Computed values

A Hf atom (bonded to 6 O at 2.02 to 2.39 Å and 1 N at 2.10 Å; bonded to the added N; 1.3 Å into the monoclinic HfO2 from the interface) at an O vacancy with added N (charge -1; 0.3 Å into the monoclinic HfO2 from the interface) in a stack of m-HfO2(001) on a-SiO2 was studied in r2SCAN ΔSCF on HSE06 geometries (remark: atoms' shifts narrowly missed their lab check; one small model of the interface; the frozen core made Hf's shifts 21% too large in test molecules), where its EB(Hf 4f, with defect) − EB(Hf 4f, same atom without defect) equals -0.87 eV.